Calculated properties

1. SrCa(O2)2 [P4/mmm]: r²SCAN net moment 0.00 μB per atom
2. SnY3 [No. 86]: r²SCAN net moment 0.00 μB per atom